Crystal	Space group	System	Functional	Frequency at the top of the magnon spectrum at 300 K [THz]	Linewidth of the highest-frequency magnons at 300 K [THz]	T_N used for spin dynamics [K]
CaRu2O6	#62	couplings: orders-hse06, transition: Néel, kelvin: 300	UppASD on a fit to orders in HSE06	21.9	2.1	509